{"compound": "Al3CuCa3Ge2", "space_group": "No. 189", "method": "AM05", "formation energy [eV atom⁻¹]": -0.5}
{"compound": "PtTeClF", "space_group": "No. 2", "method": "r2SCAN+rVV10", "B0 [GPa]": 32}
{"compound": "FeGe2", "space_group": "No. 140", "system": "at 9 GPa", "method": "PBEsol+DMFT", "maximum long-time d-shell magnetic moment in the paramagnetic phase [μB]": 0.782, "highest instantaneous on-site magnetic moment of the d electrons [μB]": 1.812, "mass enhancement factor": 2.293}
{"compound": "fluorite-type SrCl2", "space_group": "No. 225", "method": "r²SCAN", "calculated bandgap energy [eV]": 5.9, "experimental value": "band gap = 7.5 eV"}
{"compound": "WBaO4", "space_group": "No. 141", "method": "HSE06", "formation energy [eV atom⁻¹]": -2.7, "experimental value": "WBaO4 (I41/a): formation enthalpy = -407 kcal/mol (298 K)"}
{"compound": "RuLa2Se", "space_group": "No. 166", "method": "r²SCAN", "crystallographic density Dx [g/cc]": 6.858, "mean nearest-neighbour distance [angstrom]": 2.970, "length of lattice vector a [angstrom]": 4.225, "lattice parameter c [angstrom]": 21.52, "average distance from the Ru site to its 6 nearest neighbors [angstrom]": 2.909}
{"compound": "ordered RuCuZn1.5Cd0.5", "space_group": "No. 69", "system": "under biaxial strain of +2% in the (001) plane", "method": "r²SCAN", "density of states within about 0.2 eV of the Fermi energy [states/eV per atom]": 0.409, "elastic strain energy [meV atom⁻¹]": 8.631, "average in-plane stress (tensile positive) [GPa]": 4.694}
{"compound": "GaTaSe4", "space_group": "P2/c", "method": "HSE06", "lowest q = 0 optical phonon frequency ν_opt (minus sign if imaginary) [1/cm]": -74.84}
{"compound": "Au5Sn", "space_group": "R32", "system": "at 15 GPa", "method": "r²SCAN", "lowest q = 0 optical phonon frequency ν_opt (minus sign if imaginary) [1/cm]": 49.91}
{"compound": "Zn4SeS3Cl4", "space_group": "No. 1", "method": "GGA-PBEsol", "average volume per atom [Å3/atom]": 22}
{"compound": "Ru2Si", "space_group": "No. 225", "method": "optB88-vdW", "remark": "without LO-TO splitting", "maximum zone-center phonon frequency (no LO-TO splitting) [1/cm]": 378}
{"compound": "Hg2CdTe3", "space_group": "No. 36", "method": "HSE06", "calculated bandgap energy [eV]": 0.5}
{"compound": "ZrTiCN", "space_group": "No. 160", "system": "using the HfZrCN cell parameters", "method": "GGA-PBEsol", "density of states within about 0.2 eV of the Fermi energy [states/eV per atom]": 0.343, "Fermi-surface average of vF [10⁵ m/s]": 6.000, "direction-averaged Drude plasma frequency [eV]": 5.650, "bare in-plane plasma frequency ωp,ab [eV]": 5.652, "intraband plasma energy for polarisation parallel to the c axis [eV]": 5.645, "ρ × λ (directional average) [10⁻¹⁶ Ω m²]": 10.20}
{"compound": "GeHfO3", "space_group": "R3m", "method": "GGA-PBEsol", "remark": "without LO-TO splitting", "maximum zone-center phonon frequency (no LO-TO splitting) [1/cm]": 652}
{"compound": "ordered Sr0.5Ca0.5RuSi0.25Ge0.75", "space_group": "No. 107", "method": "r²SCAN", "crystallographic density Dx [g/cc]": 5.755, "mean nearest-neighbour distance [angstrom]": 2.638, "length of lattice vector a [angstrom]": 6.129, "lattice parameter c [angstrom]": 13.91, "mean separation ⟨d⟩ between germanium and its 4 closest neighbors [angstrom]": 2.492, "mean separation ⟨d⟩ between silicon and its 4 closest neighbors [angstrom]": 2.377}
{"compound": "WZr4", "space_group": "No. 87", "method": "PET-OMat-S (machine-learned potential)", "C44 [GPa]": 19.66, "Poisson's ratio νH in the Hill approximation": 0.375, "vL (polycrystal) [km s⁻¹]": 3.767, "isotropic aggregate VS [km s⁻¹]": 1.685, "Debye temperature from elastic wave velocities [K]": 203.0}